crystal & case & functional & remark & result \\
\hline
non-crystalline Al$_2$O$_3$ carrying 7.2 OH per nm² of surface & surface O atom (bonded to H, and to C of the adsorbate; donating an H bond to O; 1.1 Å below the adsorbate-free surface's top heavy atom) beside reacted HCHO (turned into CH3O2 (with OH from the slab, on Al)), coverage = 0.90/nm2 & HSE06 ΔSCF on r²SCAN+rVV10 geometries & one small patch, and a learned potential made the glass; the surface is metastable, as it has a lower form; other products may be lower & O 1s BE (vs. E$_{vac}$ of the adsorbate-free surface, one-point calibration to experiment) 537.68 eV; ΔBE(O 1s) vs. the substrate peak 1.69 eV \\
silanol-terminated SiO$_2$ (α-cristobalite, (101) face) with 4.9 single ≡Si–OH sites per nm² & surface O atom (bonded to H and Si, and to Al of the adsorbate; donating an H bond to O; 0.1 Å below the adsorbate-free surface's top heavy atom) beside the adsorbed product of the step O-H* + AlEt3 → O-AlEt2* + C2H6, coverage = 0.61/nm2 & r²SCAN ΔSCF on r²SCAN+rVV10 geometries & its lab check passed, but had no case like this; the product may have lower forms & O 1s BE (vs. E$_{vac}$ of the adsorbate-free surface, one-point calibration to experiment) 539.63 eV; ΔBE(O 1s) vs. the substrate peak 1.66 eV; O 1s XPS shift due to initial-state effects, measured from the substrate's own peak 1.44 eV; final-state term of ΔE$_B$(O 1s) relative to the substrate peak 0.22 eV \\
bare Ru(0001) & O atom (bonded to C and Si, and to Ru of the surface; one of 3 alike) of intact adsorbed Si(OEt)4, coverage 0.99 per nm² & RPBE ΔSCF on r²SCAN+rVV10 geometries & its lab check passed, but had no case like this; the hole is probably overscreened in this small cell & O 1s XPS peak position on a Fermi-referenced binding-energy scale calibrated with one measured line 533.06 eV \\
(-111)-oriented monoclinic HfO$_2$ after surface hydroxylation (2.3 × 10¹⁴ terminal and 2.3 × 10¹⁴ bridging OH groups/cm²) & O atom (in Cl3MoO; bonded to Mo) of the adsorbed product of the step O-H* + MoOCl4 → O-MoOCl3* + HCl, coverage = 0.76/nm2 & r²SCAN ΔSCF on r²SCAN+rVV10 geometries & its lab check passed, but had no case like this; the product may have lower forms; less sure, as electrons probably drifted into a level that the hole pulls down & O 1s BE (vs. E$_{vac}$ of the adsorbate-free surface, one-point calibration to experiment) 536.11 eV; ΔBE(O 1s) vs. the substrate peak 0.91 eV; final-state term of ΔE$_B$(O 1s) relative to the substrate peak -0.37 eV \\
β-Si3N4(0001) with 6.0 NH2 and 6.0 NH per nm² & O atom (in C5MoO5; bonded to C; 5.4 Å above the adsorbate-free surface's top heavy atom) of the adsorbed product of the step Mo(CO)6 → Mo(CO)5* + CO, coverage 0.67 per nm² & HSE06 ΔSCF on r²SCAN+rVV10 geometries & its lab check passed, but had no case like this; the product may have lower forms & O 1s BE (vs. E$_{vac}$ of the adsorbate-free surface, one-point calibration to experiment) 536.61 eV \\
amorphous InGaZnO4 with 6.9 OH per nm² & surface O atom (bonded to H and Ga, and to Si of the adsorbate; 1.4 Å below the adsorbate-free surface's top heavy atom) beside intact adsorbed SiH3(NMe2), coverage 0.86 per nm² & PBEsol ΔSCF on r²SCAN+rVV10 geometries & its lab check passed, but had no case like this; one small patch, and a learned potential made the glass; the surface is metastable, as it has a lower form; partly dissociated, with a bond stretched by over 18% & O 1s BE (vs. E$_{vac}$ of the adsorbate-free surface, one-point calibration to experiment) 537.14 eV; ΔBE(O 1s) vs. the substrate peak 2.50 eV \\
pristine CoSi$_2$(111) terminated by a complete Si–Co–Si triple layer & O atom (in CO; bonded to C) of reacted W(CO)6 (split into C5O5W (on Co and Si) and CO (on Co)), coverage = 0.91/nm2 & r²SCAN ΔSCF on r²SCAN+rVV10 geometries & its lab check passed, but had no case like this; other products may be lower & O 1s XPS peak position on a Fermi-referenced binding-energy scale calibrated with one measured line 531.94 eV \\
clean Si$_{0.5}$Ge$_{0.5}$(100)-p(2×2) with buckled dimers & O atom (in ClMoO2; bonded to Mo, and to Si of the surface) of reacted MoO2Cl2 (split into ClMoO2 (on Ge and Si) and Cl (on Si)), coverage = 0.82/nm2 & HSE06 ΔSCF on r²SCAN+rVV10 geometries & its lab check passed, but had no case like this; one random arrangement of the alloy; other products may be lower; less sure, as electrons probably drifted into a level that the hole pulls down & O 1s BE (vs. E$_{vac}$ of the adsorbate-free surface, one-point calibration to experiment) 535.88 eV \\